crystal	symmetry	case	theory	remark	result
Ge(100)-(2×1), with one I on each dimer atom	-	etch step (*Ge)2(*GeI)GeI + H2O(g) + H2O(g) → (*Ge)2(*GeI)Ge(OH) + HI(g) + H2O(g) (H2O replacing I, with a second H2O as the proton's relay), 1.28 nm² cell	HSE06-D3(BJ)//r2SCAN+rVV10	not checked against measurements	E_coads of both molecules before reaction (negative if bound) -0.57 eV; energy of reaction between the separated reactants and the separated products 0.95 eV; ΔE from separated reactants to adsorbed products, prior to desorption 0.29 eV; combined desorption energy of the two gas-phase products 0.66 eV
surface reaction SiH2I2* → SiHI2* + H* on silicon-terminated CoSi2(111) precovered with 6.3 CH2CHCH2/nm²	-	surface cell area 1.12 nm²	rev-vdW-DF2	this method missed its lab check on clean surfaces' barriers; the surface itself rearranges; the layer rearranges into a higher form than its reference, and a lower one may exist; the search may have missed a lower arrangement of the layer; the barrier may be too low, as DFT didn't follow the whole path	transition-state energy relative to the adsorbed reactant 1.88 eV; energy of the activated complex relative to the reactant in the gas phase 1.40 eV
reaction Al(CH3)* + H* → Al* + CH4* on Al/Cu-terminated η2-CuAl(001) (axes b < c < a)	-	-	RPBE//rev-vdW-DF2	a lower minimum lies just before the saddle	reaction barrier referenced to the separately adsorbed reactants 1.44 eV
perovskite CaTiO3 with 1 Na for Ca and 1 F for O in 8 formula units	-	lowest arrangement found, stress-free, space group Pm	HSE06 on r2SCAN+rVV10 geometries	not checked against measurements	calculated bandgap energy 4.00 eV
the reaction CH3CH(CH3)OH* → CH3CH(CH3)O* + H* on Rh(111) precovered with 1.9 (Cp) per nm²	-	1.57 nm² cell	harmonic transition-state theory on rev-vdW-DF2	this method missed its lab check on clean surfaces' barriers; may be too fast, as any rise to the separated fragments isn't counted	log10 kf(200 °C) in s⁻¹ 8.6; log10 kf(300 °C) in s⁻¹ 9.3; log10 kf(400 °C) in s⁻¹ 9.8
monoclinic HfO2	P2_1/c	W at the Hf position next to an O vacancy (W_{Hf}–V_{O}), charge +2, spin 1, on the O site with 3 Hf at a mean 2.08 Å, about C1 symmetry, nucleus: Hf with 7 O at 2.04 to 2.35 Å, 3.48 Å from the atom with the most spin	r2SCAN on HSE06 geometries	hardly checked against measurements for such a metal; the isotropic part lacks core polarization	isotropic hyperfine coupling constant of ¹⁷⁷Hf 12.7 MHz; dipolar ¹⁷⁷Hf hyperfine coupling constant T (A∥ = a_iso + 2T) 0.56 MHz
the reaction Al(C2H5)3* → Al(C2H5)2* + C2H5* on Al-terminated Al3Ta(110) precovered with 5.7 Br per nm²	-	1.4 nm² cell	harmonic transition-state theory on r2SCAN+rVV10//rev-vdW-DF2	the same calculation in rev-vdW-DF2 missed its lab check on clean surfaces' barriers; the barrier may be far too high, as the path may not begin at the reactant's lowest pose; the layer rearranges into a higher form than its reference, and a lower one may exist; any barrier to entering the layer is left out; only an estimate, as no saddle converged; may be too fast, as any rise to the separated fragments isn't counted	log10 of the reactive sticking probability at 300 °C, assuming no blocking by the layer -0.1
second transition state of F⁻ attack on the Sc2O3 model cluster Sc(OH)2(H2O)-OSc(OH)2(H2O) in aqueous solution (Sc–O cleavage pathway)	-	3 further explicit waters, etchant at 1 mol/L, a path on which the metal first binds the new group; at this point: Sc-O breaks and H transfer	B3LYP-D4/C-PCM	-	Sc-O bond distance (bond to the leaving group) 2.616 angstrom; imaginary frequency magnitude 836 1/cm
rocksalt SrO with 4 Sr replaced by Ba in a supercell of 16 formula units	-	single SQS, zero stress, space group P1, pseudocubic axes with a ≤ b ≤ c	DFT-LDA	not checked against measurements; includes local shifts around the defects	mean polar displacement Δ_Sr along a 0.000 angstrom; average b-axis polar displacement of strontium atoms 0.001 angstrom; avg. Sr polar shift ∥ c 0.000 angstrom; ionic polarization calculated from formal charges 0.2 μC/cm²
hydroxylated wurtzite ZnO(0001), with 5.6 bridging OH per nm²	-	O atom (in C2H7O3Sn; bonded to H and Sn) of the adsorbed product of the step O-Sn(OMe)3* + H2O → O-Sn(OH)(OMe)2* + MeOH (earlier: Sn(OMe)4 monomer binds at O-H and loses OMe as MeOH), coverage 0.92 per nm²	PBEsol ΔSCF on r2SCAN+rVV10 geometries	not checked against measurements; the slab has an unscreened polarization field; the product may have lower forms	XPS chemical shift of O 1s vs. O bonded to 2 H in H2O(g) -5.00 eV
SiO2 on Si0.5Ge0.5(001) pseudomorphic to Si	-	Si dangling bond (backed by two Si and one Ge, a centre of the Pb family) near the interface, 0.9 Å into the Si0.5Ge0.5 from interface 1, total charge 0, reaction: Si• + HCl → Si-Cl + H	r2SCAN meta-GGA	one path at one site in one model; the released atom ends up bonded, not free; not checked against measurements	IS energy referenced to the separated reactants, neutral dangling bond and gas-phase HCl 0.35 eV
low-density a-InGaZnO4 model with ρ = 4.75 g·cm⁻³	-	O atom (neighbours Ga at 1.85 Å (which has 4 O), Zn at 1.99 Å (4 O), In at 2.04 Å (5 O)), no defects, quench #6, broadening = 1 eV, energy calibrated to expt. ZnO peak	r2SCAN with half a core hole	not checked against measurements; a learned potential made the glass	σ_peak (O K-edge absorption, 1st of 3 peaks) 1.15 Mb; absolute height of the 2nd of 3 peaks in the oxygen K-edge absorption spectrum 0.96 Mb; O K-edge NEXAFS cross section at the 3rd of 3 maxima 0.50 Mb
[Sb(H2PO4)2(OH)(H2O)]⁰(aq)	-	seesaw, singlet, ligand bound by 2 phosphoryl O, protonated at phosphoryl O ×4; ligand, in any protonation state: phosphate	ωB97M-V/SMD//B3LYP-D4 with no outer waters	-	minimum WBI(Sb–O_phosphoryl, ligand) 0.51; maximum Wiberg bond index between Sb and ligand phosphoryl O 0.55; bond order between antimony and coordinated OH⁻ from Wiberg analysis 0.70; Sb–OH2 Wiberg bond index 0.21
initially bare Cu2O(111), after replacing 2.4 O per nm² by 2 Cl each	-	removal of one surface atom as CuCl(g), 1.24 nm² surface cell	HSE06//r2SCAN+rVV10	not checked against measurements; a rebuilt layer, which a real surface needn't reach; an upper bound; its electronic state is in doubt	E_rem, lowest value among the sites found, any ligands sourced from the surface 2.16 eV
reaction Ta((CH3)3CN)(N(CH3)2)2N* + H* → Ta((CH3)3CN)(N(CH3)2)N* + HN(CH3)2* on N-terminated ε-TaN(10-11)	-	-	r2SCAN+rVV10//rev-vdW-DF2	this method puts whole depositions too far uphill	reaction energy E_rxn, non-interacting separate adsorbates -0.09 eV
amorphous phase of Co35W65	-	melt-quench structure, spins initialised parallel	LDA on PBEsol geometries	not fully relaxed; a learned potential made the glass	g(EF) 0.98 states/(eV atom)
sellaite (MgF2)	-	Se at the F position (Se_{F})	r2SCAN meta-GGA	-	shortest Se–F separation, defect charge +2 1.98 angstrom; Se off-site displacement, q = +2 1.44 angstrom; shortest Se–F separation, defect charge +1 2.45 angstrom; Se off-site displacement, q = +1 0.67 angstrom; shortest Se–Mg separation, defect charge -1 2.34 angstrom; Se off-site displacement, q = -1 0.70 angstrom
solid Re(C5H4NO)(CO)4 (C5H4NO has SMILES [O-]C=C1C=CC=N1)	-	molecular crystal, space group P21/c, 4 formula units per primitive cell	rev-vdW-DF2	-	density ρ 2.558 g/cm3; lattice constant along the unique axis 10.639 angstrom; lowest optical phonon frequency at q = 0 21 1/cm
tetragonal Al3Zr	I4/mmm	D0_23, relaxed (001)[010] shear	r2SCAN meta-GGA	-	length of the most stretched Zr–Al bond at 17.5% shear strain 3.435 angstrom; length of the most stretched Zr–Al bond at 21% shear strain 3.551 angstrom; length of the most stretched Zr–Al bond at 23.4% shear strain 3.650 angstrom; length of the most stretched Zr–Al bond at 24.5% shear strain 3.724 angstrom; length of the most stretched Zr–Al bond at 24.9% shear strain 3.749 angstrom
aqueous conversion of [Mn(C2H4NO2)2(H2O)2] (distorted octahedral, sextet, ligand bound by 2 amine N and 2 carboxyl O) to [Mn(C2H4NO2)2(H2O)] (trigonal bipyramidal, sextet, ligand bound by 2 amine N and 2 carboxyl O)	-	balanced by liquid water; ligand, in any protonation state: glycinate	LC-ωPBE-D3(BJ)/SMD//B3LYP-D4 with no outer waters	not checked against measurements	ΔG° at 25 °C 0.4 kJ/mol
adsorbed SiH3 on NiSi(111) (mixed Ni/Si termination, PF3 precoverage 2.6 nm⁻²)	-	surface cell area 1.16 nm²	RPBE//rev-vdW-DF2	the same calculation in rev-vdW-DF2 missed its lab check on clean surfaces	ΔE_form (ref. SiH4(g) and H2(g)) -0.32 eV; ΔE_ads relative to the clean surface (positive = weaker adsorption) 0.21 eV
antiferrodistortive TiSrO3	-	Pd at the Ti position (Pd_{Ti}), charge -2, spin 1, about Ci symmetry, nucleus: Ti with 6 O at 1.80 to 2.02 Å, 3.9 Å from the atom with the most spin, mean of 4 alike	DD-PBE0 on HSE06 geometries	hardly checked against measurements for such a metal; much of the isotropic part may be the PAW potential's error; some of the distortion may be the host's own; the orbital term is left out, and may be large	⁴⁷Ti Fermi contact term a_iso -3.75 MHz
reaction Ni(Cp)* → Ni(cyclo[CCHCHCHCH])* + H* on Al/Ni-terminated NiAl(110) precovered with 3.2 I per nm²	-	surface cell area 0.94 nm²	optB88-vdW//rev-vdW-DF2	the same calculation in rev-vdW-DF2 missed its lab check on clean surfaces' barriers; an adsorbate's ring lies on the surface, and has nearly left its metal; the barrier may be too high, as the path starts above the reactants' lowest state	reverse activation barrier from the separately adsorbed products 1.05 eV
tetragonal InAu2Lu2	P4/mbm	-	DFT (PBEsol)	not checked against measurements; the phonons aren't converged; the lattice has imaginary phonons at 295 K in one or more functionals	resistivity–mean free path product for transport along a, constant-λ approximation 26.1 ×10⁻¹⁶ Ω m²; resistivity–mean free path product for transport along c, constant-λ approximation 8.92 ×10⁻¹⁶ Ω m²; ρλ averaged over directions at constant λ 15.9 ×10⁻¹⁶ Ω m²
non-crystalline In-Ga oxide of metal composition In:Ga = 1:2	-	In atom (bonded to 4 O; to 5 O without the defect; 2.69 Å from the defect) at an O vacancy (charge 0; the missing O was bonded to 2 In and 1 Ga; nearest metals In at 1.6 Å, Ga at 1.8 Å, In at 2.7 Å, Ga at 3.0 Å and Ga at 3.3 Å)	r2SCAN meta-GGA	not checked against measurements; a learned potential made the glass; with the core hole its sign may differ	initial-state contribution to the In 1s binding energy shift from the average over In atoms in the defect-free film 0.32 eV; initial-state In 1s core-level shift (CLS) from the same atom's binding energy in the pristine structure 0.48 eV
a-In–Ga–Zn–O with cation ratio In:Ga:Zn = 10:1:1	-	Zn atom (bonded to 5 O; 3.76 Å from the defect) at an O vacancy holding one H (charge -1; as H on metal; the missing O was bonded to 3 In and 1 Ga; nearest metals In at 1.8 Å, Ga at 1.9 Å, In at 2.4 Å, In at 2.8 Å and In at 3.4 Å)	LAK on r2SCAN geometries	such values missed their lab check; a learned potential made the glass; it may ionize in a larger cell; metals trap two of the electrons, and in HSE06 such forms are almost never as stable as charge +1	⁶⁷Zn NQCC (C_Q) 12.2 MHz
non-crystalline In-Ga oxide of metal composition In:Ga = 2:1	-	O atom (bonded to 4 In at 2.15 to 2.32 Å), melt-quench model no. 4, without defects	r2SCAN with semicore states	such values missed their lab check; a learned potential made the glass	nuclear quadrupole coupling constant C_Q of ¹⁷O -1.69 MHz
Na at the Σ5 (210)[001] symmetric tilt grain boundary in bcc Mo	-	one solute atom per 0.89 nm²	RPBE	only its sign in r2SCAN was checked against measurements	Rice-Wang embrittlement energy per solute atom, signed negative for embrittlers and positive for cohesion enhancers, solute not redistributed after cleavage -1.92 eV
gas-phase formation of Hf(CH3O)3Cl and HCl from Hf(CH3O)2Cl2 and CH3OH by protonolysis	-	-	transition-state theory with Eckart tunneling on ωB97M-V//ωB97X-D3(BJ)	this method missed its lab check on rates	high-pressure-limit log₁₀(reaction efficiency per collision) at 100 °C -6.8; high-pressure-limit log₁₀(reaction efficiency per collision) at 200 °C -6.5; high-pressure-limit log₁₀(reaction efficiency per collision) at 300 °C -6.3; high-pressure-limit log₁₀(reaction efficiency per collision) at 400 °C -6.2
oxidation of the Ge-Ge bond in the GeH2(OH)-GeH3 cluster (a model for germanium) by H2O2 in the presence of F⁻ in aqueous medium	-	microsolvated with 3 more H2O, 1 mol/L etchant, pre-formed etchant complex, alternative route, oxidation in several steps	r2SCAN-D4/SMD//B3LYP-D4	this method missed its lab check; rough, as a constrained structure stands in for a saddle; ωB97M-V's barriers for Ge and SiGe are far above those from measured etch rates	Gibbs free energy barrier at 25 °C (largest rise from the reactants or any preceding minimum) 88.8 kJ/mol
non-crystalline In-Ga oxide of metal composition In:Ga = 3:1	-	O atom (bonded to 4 In at 2.05 to 2.51 Å), melt-quench model no. 7, without defects	LAK on r2SCAN geometries	such values missed their lab check; a learned potential made the glass	nuclear quadrupole coupling constant C_Q of ¹⁷O -1.49 MHz
the gas-phase protolysis TiFI3 + HI → TiI4 + HF	-	-	transition-state theory with Eckart tunneling on CCSD(T)//ωB97X-D3(BJ)	the same calculation in ωB97M-V missed its lab check on rates; its basis overbinds saddles with such heavy atoms, so the barrier is probably too low	log₁₀[k∞(100 °C)/(cm³ molec⁻¹ s⁻¹)] -22.5; log₁₀[k∞(200 °C)/(cm³ molec⁻¹ s⁻¹)] -20.7; log₁₀[k∞(300 °C)/(cm³ molec⁻¹ s⁻¹)] -19.4; log₁₀[k∞(400 °C)/(cm³ molec⁻¹ s⁻¹)] -18.6